Computed values

YTl$_{2}$InBr$_{6}$ [R3, #146], Cd substituting for Tl (site 2 of 2), 1/6 substitution by PBEsol => total spin moment m$_{s}$ of the cell 1 μB, maximum local spin moment 0.430 μB